| Formula | Case | Functional | Remark | ⁶⁷Zn C_Q [MHz] |
|---|---|---|---|---|
| a-InGaZnO$_4$ | Zn atom (bonded to 4 O; 3.40 Å from the defect) at an O vacancy holding one H (charge +1; as H on metal; the missing O was bonded to 1 In and 2 Zn; nearest metals Zn at 2.0 Å, In at 2.1 Å, Zn at 2.3 Å, Ga at 2.8 Å and Ga at 3.0 Å) | LAK on r²SCAN geometries | such values missed their lab check; a learned potential made the glass | -16.7 |